Relaxed structures from a DFT study of Mn substituting for W at the coincidence interface of tetragonal WSi2(110) with Si-terminated 3C-SiC(111)

They can include metastable forms and reference structures, such as a clean host or a free molecule. Learned potentials proposed many of the starting structures, and made any amorphous part.

A slab (C36MnSi84W23, net moment 11.4 μB), relaxed in r2SCAN with the first 30 atoms held:
144
Lattice="9.0288 0 0 4.4595 7.8506 0 0 0 34.72" pbc="T T F"
Si 7.448 2.585 14.011
Si 13.433 7.814 14.011
Si 4.469 2.589 14.061
Si 10.497 2.604 14.068
Si 5.922 5.197 14.061
Si 11.966 5.221 14.061
Si 8.931 5.202 14.188
Si 7.412 7.81 14.188
Si 10.431 7.822 14.177
C 8.975 1.719 14.557
C 4.418 4.321 14.622
C 2.96 1.752 14.811
C 5.986 1.759 14.758
C 7.391 4.272 14.752
C 10.493 4.323 14.811
C 5.844 6.931 14.752
C 8.92 6.942 14.765
C 11.994 6.95 14.758
Si 8.912 1.682 16.43
Si 4.374 4.296 16.503
Si 4.36 1.635 16.777
W 6.633 2.964 16.818
Si 11.082 5.598 16.777
W 4.332 6.918 16.818
Si 2.108 0.339 16.876
Si 6.671 0.378 16.922
W 2.113 2.98 16.853
Si 8.843 4.28 16.876
Si 6.616 5.601 16.881
W 8.863 6.908 16.993
Si 4.46 2.591 6.5
Si 7.469 2.596 6.518
Si 10.482 2.596 6.517
Si 5.953 5.215 6.506
Si 8.957 5.214 6.513
Si 11.963 5.213 6.5
Si 7.436 7.828 6.513
Si 10.44 7.827 6.509
Si 13.454 7.827 6.518
C 2.961 1.72 7.138
C 5.965 1.719 7.133
C 8.978 1.721 7.138
C 4.445 4.337 7.112
C 7.456 4.34 7.141
C 10.465 4.34 7.138
C 5.934 6.954 7.141
C 8.941 6.954 7.144
C 11.948 6.952 7.133
Si 2.961 1.718 9.036
Si 5.96 1.715 9.031
Si 8.976 1.719 9.037
Si 4.443 4.336 9.01
Si 7.454 4.34 9.039
Si 10.463 4.341 9.036
Si 11.942 6.949 9.031
Si 5.934 6.952 9.039
Si 8.938 6.952 9.043
C 5.944 3.463 9.648
C 4.426 6.073 9.648
C 1.459 0.847 9.666
C 4.463 0.838 9.685
C 7.467 0.841 9.654
C 2.947 3.465 9.653
C 8.964 3.465 9.666
C 7.441 6.081 9.689
C 10.44 6.081 9.685
Si 7.463 0.839 11.543
Si 2.946 3.465 11.542
Si 5.946 3.46 11.534
Si 4.424 6.075 11.534
Si 1.458 0.847 11.559
Si 4.459 0.829 11.589
Si 8.963 3.464 11.559
Si 7.442 6.082 11.593
Si 10.431 6.082 11.589
C 7.45 2.586 12.139
C 13.436 7.815 12.139
C 4.447 2.577 12.179
C 10.484 2.597 12.177
C 5.932 5.203 12.176
C 11.944 5.209 12.179
C 10.436 7.824 12.243
C 8.94 5.188 12.251
C 7.405 7.826 12.251
Si 10.027 2.33 19.027
Si 3.221 3.624 19.022
W 3.254 1.013 19.136
W 7.769 1.016 19.142
Si 5.503 2.342 19.059
Si 7.74 3.604 19.08
W 5.478 4.938 19.118
W 9.995 4.942 19.135
Si 7.727 6.247 19.142
Si 12.262 6.241 19.058
Si 5.435 7.563 19.08
Si 9.984 7.56 19.142
Si 2.134 0.366 21.358
Si 6.66 0.369 21.36
Si 4.369 1.666 21.361
Si 8.888 1.666 21.368
W 2.11 2.977 21.378
W 6.624 2.974 21.379
Si 4.362 4.287 21.35
Si 8.88 4.287 21.358
Si 6.588 5.583 21.356
Si 11.115 5.588 21.36
W 4.338 6.903 21.379
W 8.854 6.902 21.4
W 3.252 1.014 23.642
Si 5.504 2.326 23.637
Si 10.022 2.326 23.637
Si 3.227 3.626 23.633
Si 7.744 3.63 23.635
W 5.48 4.938 23.623
W 9.997 4.939 23.642
Si 7.732 6.249 23.642
Si 12.25 6.248 23.636
Si 5.461 7.552 23.635
Si 9.976 7.555 23.644
W 7.769 1.015 23.652
Si 2.134 0.369 25.931
Si 6.651 0.364 25.935
Si 4.371 1.659 25.931
Si 8.885 1.664 25.933
W 2.123 2.984 25.901
W 6.615 2.991 25.896
Si 4.366 4.289 25.89
Si 8.883 4.284 25.931
Si 6.597 5.587 25.892
Si 11.11 5.593 25.931
W 4.348 6.886 25.896
W 8.841 6.894 25.901
Mn 5.482 4.938 28.013
W 3.252 1.013 28.067
W 7.767 1.014 28.053
W 9.997 4.939 28.067
Si 5.554 2.327 28.217
Si 10.053 2.344 28.245
Si 3.219 3.621 28.193
Si 7.717 3.587 28.218
Si 7.746 6.256 28.192
Si 12.275 6.291 28.217
Si 5.41 7.549 28.218
Si 9.94 7.533 28.245

A slab (C36MnSi84W23, net moment 8.7 μB), relaxed in r2SCAN with the first 30 atoms held:
144
Lattice="9.0288 0 0 4.4595 7.8506 0 0 0 34.72" pbc="T T F"
Si 7.448 2.585 14.011
Si 13.433 7.814 14.011
Si 4.469 2.589 14.061
Si 10.497 2.604 14.068
Si 5.922 5.197 14.061
Si 11.966 5.221 14.061
Si 8.931 5.202 14.188
Si 7.412 7.81 14.188
Si 10.431 7.822 14.177
C 8.975 1.719 14.557
C 4.418 4.321 14.622
C 2.96 1.752 14.811
C 5.986 1.759 14.758
C 7.391 4.272 14.752
C 10.493 4.323 14.811
C 5.844 6.931 14.752
C 8.92 6.942 14.765
C 11.994 6.95 14.758
Si 8.912 1.682 16.43
Si 4.374 4.296 16.503
Si 4.36 1.635 16.777
W 6.633 2.964 16.818
Si 11.082 5.598 16.777
W 4.332 6.918 16.818
Si 2.108 0.339 16.876
Si 6.671 0.378 16.922
W 2.113 2.98 16.853
Si 8.843 4.28 16.876
Si 6.616 5.601 16.881
W 8.863 6.908 16.993
Si 4.46 2.591 6.5
Si 7.47 2.596 6.519
Si 10.482 2.596 6.517
Si 5.953 5.215 6.506
Si 8.957 5.214 6.513
Si 11.963 5.213 6.5
Si 7.436 7.828 6.513
Si 10.44 7.827 6.509
Si 13.454 7.827 6.519
C 2.962 1.72 7.138
C 5.965 1.719 7.133
C 8.979 1.721 7.138
C 4.445 4.337 7.112
C 7.456 4.34 7.141
C 10.465 4.34 7.138
C 5.935 6.954 7.141
C 8.941 6.954 7.144
C 11.948 6.952 7.133
Si 2.961 1.718 9.036
Si 5.96 1.715 9.031
Si 8.976 1.719 9.037
Si 4.443 4.336 9.01
Si 7.455 4.34 9.039
Si 10.463 4.341 9.036
Si 11.942 6.949 9.031
Si 5.934 6.952 9.039
Si 8.938 6.952 9.043
C 5.944 3.463 9.648
C 4.426 6.072 9.648
C 1.459 0.846 9.666
C 4.463 0.838 9.685
C 7.467 0.841 9.655
C 2.947 3.465 9.654
C 8.964 3.465 9.667
C 7.441 6.081 9.689
C 10.44 6.081 9.685
Si 7.463 0.839 11.543
Si 2.946 3.465 11.542
Si 5.946 3.46 11.534
Si 4.424 6.075 11.534
Si 1.458 0.847 11.559
Si 4.459 0.829 11.589
Si 8.964 3.464 11.559
Si 7.442 6.082 11.593
Si 10.431 6.082 11.589
C 7.45 2.586 12.139
C 13.436 7.815 12.139
C 4.448 2.577 12.179
C 10.484 2.597 12.177
C 5.932 5.203 12.176
C 11.945 5.209 12.179
C 10.436 7.824 12.243
C 8.94 5.188 12.251
C 7.405 7.826 12.251
Si 10.028 2.33 19.026
Si 3.222 3.623 19.023
W 3.253 1.011 19.135
W 7.77 1.015 19.141
Si 5.502 2.341 19.058
Si 7.741 3.603 19.079
W 5.478 4.937 19.117
W 9.997 4.942 19.135
Si 7.727 6.245 19.143
Si 12.263 6.24 19.06
Si 5.436 7.562 19.081
Si 9.984 7.559 19.141
Si 2.132 0.361 21.364
Si 6.659 0.366 21.355
Si 4.369 1.664 21.358
Si 8.892 1.665 21.363
W 2.112 2.975 21.374
W 6.623 2.976 21.378
Si 4.361 4.286 21.35
Si 8.883 4.286 21.355
Si 6.59 5.583 21.357
Si 11.12 5.589 21.367
W 4.341 6.898 21.381
W 8.855 6.9 21.397
W 3.247 1.007 23.639
W 7.774 1.007 23.633
Si 5.506 2.322 23.634
Si 10.022 2.322 23.63
Si 3.232 3.626 23.627
Si 7.746 3.625 23.633
W 5.479 4.94 23.633
W 10.006 4.94 23.639
Si 7.731 6.245 23.636
Si 9.98 7.553 23.636
Si 12.265 6.255 23.671
Si 5.447 7.542 23.67
Mn 4.342 6.898 25.802
Si 6.684 0.339 25.906
Si 2.122 0.351 25.906
Si 8.891 1.623 25.904
Si 4.378 1.664 25.921
W 2.113 2.973 25.884
W 6.627 2.973 25.868
Si 4.363 4.322 25.904
Si 8.875 4.281 25.922
Si 6.57 5.606 25.905
Si 11.132 5.594 25.905
W 8.856 6.898 25.884
W 3.244 1.003 28.04
W 7.79 0.974 28.014
W 10.01 4.941 28.04
W 5.464 4.97 28.013
Si 12.29 6.268 28.096
Si 5.423 7.527 28.096
Si 5.553 2.347 28.201
Si 10.053 2.337 28.225
Si 3.201 3.607 28.225
Si 7.701 3.597 28.202
Si 7.767 6.264 28.225
Si 9.946 7.53 28.225

A slab (C36MnSi84W23, net moment 7.7 μB), relaxed in r2SCAN with the first 30 atoms held:
144
Lattice="9.0288 0 0 4.4595 7.8506 0 0 0 34.72" pbc="T T F"
Si 7.448 2.585 14.011
Si 13.433 7.814 14.011
Si 4.469 2.589 14.061
Si 10.497 2.604 14.068
Si 5.922 5.197 14.061
Si 11.966 5.221 14.061
Si 8.931 5.202 14.188
Si 7.412 7.81 14.188
Si 10.431 7.822 14.177
C 8.975 1.719 14.557
C 4.418 4.321 14.622
C 2.96 1.752 14.811
C 5.986 1.759 14.758
C 7.391 4.272 14.752
C 10.493 4.323 14.811
C 5.844 6.931 14.752
C 8.92 6.942 14.765
C 11.994 6.95 14.758
Si 8.912 1.682 16.43
Si 4.374 4.296 16.503
Si 4.36 1.635 16.777
W 6.633 2.964 16.818
Si 11.082 5.598 16.777
W 4.332 6.918 16.818
Si 2.108 0.339 16.876
Si 6.671 0.378 16.922
W 2.113 2.98 16.853
Si 8.843 4.28 16.876
Si 6.616 5.601 16.881
W 8.863 6.908 16.993
Mn 8.921 6.943 4.671
Si 4.463 2.576 6.487
Si 7.467 2.595 6.524
Si 10.482 2.596 6.517
Si 5.969 5.224 6.477
Si 11.952 5.223 6.487
Si 8.948 5.26 6.518
Si 7.471 7.797 6.518
Si 10.409 7.808 6.481
Si 13.452 7.825 6.524
C 2.96 1.708 7.119
C 5.965 1.71 7.124
C 8.978 1.72 7.135
C 4.447 4.338 7.068
C 7.461 4.342 7.13
C 10.454 4.345 7.119
C 5.939 6.957 7.13
C 11.941 6.956 7.124
C 8.948 6.958 7.27
Si 2.962 1.712 9.029
Si 5.958 1.711 9.024
Si 8.976 1.719 9.036
Si 4.444 4.336 8.986
Si 7.456 4.343 9.035
Si 10.459 4.344 9.029
Si 11.938 6.95 9.025
Si 5.938 6.952 9.035
Si 8.941 6.954 9.098
C 2.947 3.465 9.636
C 5.943 3.464 9.635
C 4.426 6.071 9.635
C 1.46 0.846 9.663
C 4.462 0.848 9.704
C 7.467 0.841 9.651
C 8.964 3.465 9.663
C 7.435 6.077 9.708
C 10.448 6.076 9.704
Si 7.462 0.838 11.541
Si 2.947 3.465 11.534
Si 5.944 3.462 11.528
Si 4.424 6.073 11.528
Si 1.459 0.846 11.557
Si 4.459 0.835 11.597
Si 8.964 3.465 11.557
Si 7.438 6.079 11.601
Si 10.435 6.079 11.597
C 7.45 2.587 12.136
C 13.436 7.814 12.136
C 4.447 2.581 12.18
C 10.485 2.597 12.174
C 5.929 5.201 12.179
C 11.948 5.206 12.18
C 10.437 7.825 12.247
C 8.941 5.187 12.255
C 7.404 7.826 12.255
Si 10.027 2.332 19.029
Si 3.221 3.625 19.022
W 3.254 1.013 19.133
W 7.769 1.017 19.14
Si 5.502 2.343 19.059
Si 7.74 3.605 19.079
W 5.477 4.938 19.116
W 9.995 4.943 19.134
Si 7.726 6.247 19.142
Si 12.261 6.241 19.059
Si 5.436 7.564 19.08
Si 9.983 7.561 19.143
Si 2.134 0.367 21.354
Si 6.658 0.369 21.361
Si 4.37 1.669 21.359
Si 8.889 1.668 21.368
W 2.111 2.979 21.376
W 6.625 2.974 21.37
Si 4.363 4.289 21.356
Si 8.878 4.289 21.356
Si 6.587 5.583 21.363
Si 11.115 5.59 21.357
W 4.336 6.905 21.374
W 8.851 6.902 21.399
W 3.256 1.023 23.633
W 7.768 1.018 23.648
Si 5.507 2.332 23.637
Si 10.023 2.334 23.629
Si 7.737 3.63 23.636
W 5.484 4.931 23.615
W 9.989 4.94 23.633
Si 12.249 6.24 23.63
Si 5.468 7.549 23.629
Si 9.97 7.558 23.637
Si 3.238 3.636 23.651
Si 7.719 6.244 23.662
W 4.348 6.888 25.845
Si 6.659 0.332 25.919
Si 2.152 0.39 25.91
Si 8.909 1.642 25.917
Si 4.394 1.695 25.906
W 2.121 3.002 25.896
W 6.631 2.966 25.921
Si 8.841 4.283 25.906
Si 11.084 5.588 25.91
W 8.827 6.905 25.896
Si 4.4 4.312 25.988
Si 6.56 5.569 25.989
W 7.882 0.818 28.037
W 3.349 1.132 28.046
W 9.847 4.914 28.046
Si 12.236 6.113 28.114
Si 5.585 7.497 28.114
Si 10.066 2.287 28.199
Si 3.078 3.681 28.247
Si 7.764 6.408 28.247
Si 9.984 7.495 28.2
Si 5.707 2.193 28.252
Si 7.76 3.387 28.253
